Simulation summary

1. RhSi/GaAs(110) contact: r²SCAN interfacial energy per unit area (γ_int) 1.30 J/m^2
2. P6/mmm YB2(11-20) on I-42d ZnSnP2(110): r2SCAN+rVV10 (remark: this method failed a lab check: work of separation) work of separation 2.18 J/m^2
3. Im-3m Mo(110) on Cmcm BaZnOS(110), fit 2: r2SCAN+rVV10 (remark: this method failed a lab check: work of separation) work of separation 2.29 J/m^2
4. Ba2Zn3As2O2 (space group I4/mmm), (116) surface: r²SCAN γ_surf 0.72 J/m^2